Crystal, Symmetry, System, Theory, Result
AgGa2SbTe2, I-4m2, -, r²SCAN, enthalpy of formation -0.28 eV per atom
V3GaO8, "Cm, monoclinic", uniaxial strain ε = -2.4% along [010], SevenNet-l3i5 (machine-learned potential), minimum optical phonon frequency ω_min at the Γ point (imaginary modes negative) 67.59 cm⁻¹